Si (silicon), point defect Pd_Si, charge +1, spin 1/2, about C3v symmetry | PBEsol on HSE06 geometries | summed spin population Σρ(Pd): 0.16 electrons | summed spin population Σρ(Si): 0.84 electrons